Simulation summary

tetragonal MgAgAuGeS4 in I-4 by r2SCAN+D3(BJ) (remark: doubtful: it includes the strain energy of another functional's geometry) → energy of mixing from MgAg2GeS4 and MgAu2GeS4 in the I-4 structure -0.492 meV/atom